Formula & System & Method & Remark & Result \\
\hline
gas-phase dissociation WPhCl5⁺ → WPhCl4 + Cl⁺ & - & ωB97M-V//ωB97X-D3(BJ) & not checked against measurements & dissociation energy at 0 K 5.95 eV \\
gaseous Ni(OAc)2 & - & ωB97M-V//PBE0-D3(BJ) & a ground state's spin is unsure & spin multiplicity of the ground state 3 \\
a-SiCN:H (39 at.% H, Si$_{36}$N$_{22}$C$_{28}$H$_{54}$) & reaction Si-H + HF → Si-F + H2 of one molecule with one Si-H bond, at one 1.5 Å bond picked for a low product, with the attacked Si bonded to 1 H, 2 N and 1 C, and the leaving H to 1 Si & transition-state theory on r2SCAN+rVV10 & not checked against measurements; the glass is a bond-switching model; may be several orders of magnitude too high; no tunnelling or back reaction & log₁₀ of the elementary-step rate constant in s⁻¹ once the molecule has reached the bond, at 25 °C -10.2; log10 of the rate in s⁻¹, normalized per bond, at the equilibrium gas loading for 1 bar and 25 °C -10.5 \\
polar orthorhombic (Pca21) ZrO2 with Ti on 6.25% of the cation sites & (001) film at -1% biaxial strain, one quasi-random Zr30Ti2O64 cell, uniform polarization reversal through the tetragonal structure & DFT-PBEsol & not checked against measurements & ferroelectric switching energy barrier 42.1 meV per formula unit; energy offset of the reversed-polarization state from the starting state, without dopant migration 2.5 meV per formula unit; spontaneous polarization P$_{s}$ (half the switched charge along c) 58.1 μC/cm2 \\
the gas-phase dissociation InMe2(CH2tBu) → InMe(CH2tBu) + CH3 & - & PBE0-D3(BJ)//ωB97X-D3(BJ) & not checked against measurements & BDE at 0 K 2.60 eV \\
the second intermediate in the aqueous cleavage of the Si-N bond of Si(NH2)3-N(SiH3)2 (a cluster model of silicon nitride) by water (helped by H2PO4⁻) & 3 further explicit waters, etchant at 1 mol/L, associative path; at this point: adduct & B3LYP-D4/C-PCM & - & length of the Si–N bond to the leaving group 1.776 Å; new Si–O bond length 1.745 Å; angle between the newly formed bond and the leaving-group bond 99 degrees \\
underdense amorphous InGaZnO$_{4}$ of density 5.53 g/cm³ & Zn atom (with a share of the trapped electrons; neighbours O at 1.94, 1.98 and 2.13 Å; nearest metal In at 2.52 Å; 2.7 Å from the defect) at an O vacancy holding one H (charge -1; as H on metal; the missing O was bonded to 1 In, 2 Ga and 1 Zn; nearest metals Ga at 1.8 Å, In at 2.5 Å, Ga at 2.5 Å, Zn at 2.7 Å and Zn at 2.9 Å) & LAK on r2SCAN geometries & such values missed their lab check; a learned potential made the glass; it may ionize in a larger cell; metals trap two of the electrons, and in HSE06 such forms are almost never as stable as charge +1; includes a lasting rearrangement of the glass & ⁶⁷Zn quadrupole coupling constant (C_Q) -22.9 MHz; EFG asymmetry parameter η 0.48 \\
4H-SiC (P63mc) doped with phosphorus to 3.0×10²¹ cm⁻³ (6.25% of the silicon sites) & charge-neutral periodic doping, quasicubic site bonded to 4 carbon atoms, cell fixed to the undoped r2SCAN lattice, dopant site symmetry 3m, no spin-orbit interaction & TASK on r2SCAN geometries & the same calculation in HSE06 missed its lab check; another form is close in energy, and other methods may prefer it & calculated host band gap change from the same number of free electrons alone (jellium countercharge, no dopant atoms) -0.077 eV; optical effective mass for the same electron doping modelled by a uniform neutralising background instead of dopants 0.489 mₑ; unscreened plasma energy E$_{p}$ of the undoped host with an equal conduction-electron density on a uniform positive background 2.92 eV \\